Computed values

We ran r2SCAN on the 11 non-hydroxyl O atoms (those within 4 Å of the defect) at interstitial H (charge +1; as a hydroxyl; nearest metals In at 2.4 Å, Zn at 2.5 Å, In at 2.6 Å, Zn at 2.9 Å and In at 3.2 Å) in amorphous InZnO_x (In/Zn = 5/1) (remark: not checked against measurements; a learned potential made the glass; without the cell's charged background, about 0.2 eV higher per unit of positive charge) and found that its initial-state ⟨E_B(defect) − E_B(no defect)⟩ for the O 1s level of the same atoms is 0.15 eV.
We ran rev-vdW-DF2 on SiCl3 adsorbed on Mo(321) (remark: some starts fell apart, so it may be short-lived) and found that its Bader charge on the adsorbate (net) is -0.78 e, its ΔWF on adsorption, 1.11 nm² per adsorbate is -0.32 eV and its highest harmonic wavenumber of the adsorbate is 372 1/cm.
When the product complex of the gas-phase protolysis Ir(MeCp)(chd) + N2H4 → Ir(NH2NH)(chd) + MeCpH (singlet; MeCpH: 1-methylcyclopentadiene, chd: 1,3-cyclohexadiene) is calculated with ωB97X-D3(BJ), the relative entropy at 298 K and 1 bar (vs. separated reactants) is -186.3 J/(mol K) and the net Hirshfeld charge on the first reactant moiety is -0.05 e.
We ran r2SCAN on an O atom (bonded to 2 In and 1 Zn; 2.70 Å from the defect) at an O vacancy holding one H (charge +1; as H on metal; the missing O was bonded to 1 In, 1 Ga and 1 Zn; nearest metals Ga at 1.8 Å, Zn at 2.0 Å, In at 2.5 Å, Zn at 3.3 Å and In at 3.8 Å) in amorphous mixed oxide of indium, gallium and zinc in the atomic proportions 5:1:6 (remark: such values missed their lab check; a learned potential made the glass) and found that its C_Q(¹⁷O) is 5.46 MHz and its electric field gradient asymmetry parameter is 0.28.
When the protonolysis reaction Ga(CH3)3(g) + HCOOH(g) → Ga(HCOO)(CH3)2(g) + CH4(g) is calculated with transition-state theory with Eckart tunneling on PW6B95-D3(BJ)//ωB97X-D3(BJ) (remark: the same calculation in ωB97M-V missed its lab check on rates; overstated, as the saddle lies below the reactants), the log₁₀ of the rate coefficient in cm³ molecule⁻¹ s⁻¹ at 100 °C in the high-pressure limit is -12.3, the log₁₀ of the rate coefficient in cm³ molecule⁻¹ s⁻¹ at 200 °C in the high-pressure limit is -12.8, the log₁₀ of the rate coefficient in cm³ molecule⁻¹ s⁻¹ at 300 °C in the high-pressure limit is -13.0 and the log₁₀ of the rate coefficient in cm³ molecule⁻¹ s⁻¹ at 400 °C in the high-pressure limit is -13.1.
When the first transition state in the aqueous cleavage of the Hf-O bond of Hf(OH)3-OHf(OH)3 (a cluster model of HfO2) by oxalic acid (3 further explicit waters, etchant at 1 mol/L, a path on which the metal first binds the new group; at this point: Hf-O forms) is calculated with B3LYP-D4/C-PCM, the Hf–O distance to the leaving group is 2.214 Å, the imaginary frequency magnitude is 44 1/cm, the d(Hf–O) of the forming bond is 2.845 Å and the bond angle between the attacking and departing groups is 63 deg.
When the etch step (*O)Si(CH3)3 + HF(g) → *OH + SiF(CH3)3(g) (HF breaking the last Si-O back bond) on α-cristobalite SiO2(101) at a single-silanol coverage of 4.9 groups/nm² (lateral cell size: 1.63 nm²) is calculated with RPBE//r2SCAN+rVV10 (remark: not checked against measurements), the pre-reaction adsorption energy (negative = favorable) is -0.28 eV, the E_rxn (non-interacting products minus non-interacting reactants) is -0.52 eV, the ΔE_rxn from isolated reactants to adsorbed products (before desorption) is -0.46 eV and the energy required to desorb the volatile reaction product is -0.06 eV.
We ran r2SCAN-D4//ωB97X-D3(BJ) on the gas-phase dissociative electron attachment e⁻ + SnMe3Br → SnMe3 + Br⁻ (remark: not checked against measurements) and found that its reaction threshold energy from thermochemistry at 0 K is 0.36 eV.
When the reaction H2(g) + Cl* → H* + HCl(g) (exchange with a surface group; the two bonds swap partners) at a surface Si atom on otherwise H-covered 4H-SiC(0001) (a neighbouring Si bears H, 0.98 nm² cell) is calculated with transition-state theory on HSE06-D3(BJ)//r2SCAN+rVV10 (remark: not checked against measurements), the base-10 logarithm of the per-site rate (s⁻¹, per free site) of barrier crossing from the gas at 1 Torr and 1100 °C is -5.2, the base-10 logarithm of the per-site rate (s⁻¹, per free site) of barrier crossing from the gas at 1 Torr and 1350 °C is -3.7 and the base-10 logarithm of the per-site rate (s⁻¹, per free site) of barrier crossing from the gas at 1 Torr and 1600 °C is -2.6.
We ran r2SCAN+rVV10 on the reaction Ge-O + H2 → Ge-H + H-O of one molecule with one Ge-O bond in GeO2 (amorphous) (local environment of one typical 1.74 Å bond before the molecule approaches: 4 O around the attacked Ge, 2 Ge around the departing O, with a 126° bond angle at the latter) (remark: a learned potential made the glass) and found that its Bader charge on Ge at the site of attack is 2.50 e and its net Bader charge on the departing O is -1.25 e.
We ran r2SCAN+rVV10 on the etch step (*Si)2(*SiH)Si(OH) + HF(g) → (*Si)2SiF(OH) + *SiH2 (HF breaking the Si-Si dimer bond) on Si(100)-(2×1), with one OH and one H on each dimer, and every OH on the same side of the row (1.18 nm² cell) (remark: this method missed its lab check on barriers; a higher saddle may lie on the way; a lower path may exist) and found that its reaction barrier with respect to the adsorbed reactant is 1.83 eV, its transition-state energy vs. reactants at infinite separation is 1.10 eV and its backward reaction barrier is 2.61 eV.
We ran r2SCAN ΔSCF on oxygen at the selenium position (OSe) in 2H-tungsten(IV) selenide (2H polytype, at the measured lattice, charge 0, atom: Se with 3 W at 2.52 to 2.53 Å, 4.2 Å from the defect) (remark: such values missed their lab check, which had only other elements) and found that its Se 3d XPS chemical shift relative to the defect-free host is 0.07 eV, its initial-state contribution to the Se 3d core-level shift relative to the perfect crystal is 0.05 eV and its final-state relaxation contribution to the Se 3d BE shift from the perfect-lattice value is 0.02 eV.
When an O atom (bonded to 3 In and 1 Zn at 1.95 to 2.26 Å) in amorphous In-Ga-Zn oxide (In:Ga:Zn = 2:1:2) (defect-free, quenched sample 2) is calculated with r2SCAN with semicore states (remark: such values missed their lab check; a learned potential made the glass), the C_Q(¹⁷O) is 1.96 MHz.
We ran scalar-relativistic Hartree-Fock on a free pair of neutral zinc and iridium atoms (lowest state identified, atoms colliding head-on, vs. initial relative kinetic energy) (remark: not checked against measurements; lacks spin-orbit coupling, which matters here) and found that its internuclear separation at closest approach for E = 1 eV is 2.105 Å, its internuclear separation at closest approach for E = 3 eV is 1.921 Å, its internuclear separation at closest approach for E = 10 eV is 1.664 Å, its internuclear separation at closest approach for E = 30 eV is 1.403 Å and its internuclear separation at closest approach for E = 100 eV is 1.118 Å.
We ran LAK on r2SCAN geometries on an In atom (with a share of the trapped electrons; neighbours O at 2.07, 2.10 and 2.11 Å; nearest metal In at 2.86 Å; 4.0 Å from the defect) at an O vacancy holding one H (charge -1; as H on metal; the missing O was bonded to 1 In and 2 Ga; nearest metals Ga at 1.9 Å, In at 2.0 Å, Ga at 2.7 Å, Zn at 3.1 Å and Zn at 3.3 Å) in amorphous mixed oxide of indium, gallium and zinc in the atomic proportions 2:1:1 (remark: such values missed their lab check, which had only other elements; a learned potential made the glass; it may ionize in a larger cell; metals trap two of the electrons, and in HSE06 such forms are almost never as stable as charge +1) and found that its ¹¹⁵In NQCC (C_Q) is 215 MHz and its electric field gradient asymmetry parameter is 0.60.
When Y-doped wurtzite AlN with Y on 33.3% of cation sites (stress-free, Al32Y16N48 SQS supercell, one configuration, monodomain) is calculated with PBEsol (remark: the same calculation in r2SCAN+rVV10 missed its lab check), the d33 piezoelectric coefficient is 21.0 pm/V, the d31 piezoelectric coefficient is -8.9 pm/V, the d15 piezoelectric coefficient is -5.8 pm/V and the thin-film piezoelectric coefficient d33,f along c, substrate-clamped is 10.75 pm/V.